Task: estimate the r2SCAN+rVV10 result for rhombohedral Si2O3ClF (R3m).
Answer: exfoliation energy per unit area 10.9 meV/Å^2

Q: What does vdW-DF3-opt2 give for TaOCl2 (C2/m)?
A: The exfoliation energy per unit area is 14.5 meV/Å^2.

Task: estimate the r2SCAN+rVV10 result for Tl2(OH)Cl (P21/m).
Answer: exfoliation energy per unit area 20.6 meV/Å^2, monolayer ionization potential 5.76 eV, net sheet magnetisation of a free-standing layer 0 μB per nm², computed difference between the minimum direct gap and the fundamental band gap of the freestanding monolayer 0.11 eV and computed E_g(monolayer) − E_g(bulk) 0.77 eV

Q: What does r2SCAN+rVV10 give for monoclinic IrSCl3 (P21)?
A: The exfoliation energy per unit area is 10.5 meV/Å^2.

Task: estimate the vdW-DF-cx result for Ag2CuNbSe4 (I222).
Answer: exfoliation energy per unit area 22.6 meV/Å^2

Task: estimate the r2SCAN+rVV10 result for LiClO4 (I-42m).
Answer: exfoliation energy per unit area 17.2 meV/Å^2

Task: estimate the rev-vdW-DF2 result for rhombohedral Sc2GeCl2 (R-3m).
Answer: exfoliation energy per unit area 13.8 meV/Å^2, monolayer ionization potential 4.57 eV, net sheet magnetisation of a free-standing layer 0 μB per nm², computed E_g(monolayer) − E_g(bulk) 0.00 eV and ΔE_vac across an isolated layer 0.00 eV

Task: estimate the r2SCAN+rVV10 result for rhombohedral cadmium phosphorus triselenide (R-3).
Answer: exfoliation energy per unit area 16.2 meV/Å^2, monolayer ionization potential 5.89 eV, net sheet magnetisation of a free-standing layer 0 μB per nm², computed difference between the minimum direct gap and the fundamental band gap of the freestanding monolayer 0.35 eV and computed E_g(monolayer) − E_g(bulk) 0.22 eV

Q: What does rev-vdW-DF2 give for TlOCl (Pmmn)?
A: The exfoliation energy per unit area is 11.7 meV/Å^2 and the monolayer electron affinity is 6.69 eV.